P6/mmm TaB2(10-12) on Fm-3m CaO(100) | r2SCAN+rVV10 (remark: this method failed a lab check: work of separation) | ideal work of separation 1.34 J m-2
Ir2Si(010) deposited on CdZnTe2(100) [zincblende (110)] | r2SCAN+rVV10 (remark: this method failed a lab check: work of separation) | ideal work of separation 1.73 J m-2